Computed values

Calculations on ordered Sn0.5Si1.5O3 (space group R3, #146) (R3 ordered phase, 50% dissimilar pairs) with hybrid DFT (HSE06) (remark: doubtful: it includes the strain energy of another functional's geometry) yield a configurational energy relative to the ordered R3 structure containing 46% unlike pairs of -227.3 meV/atom.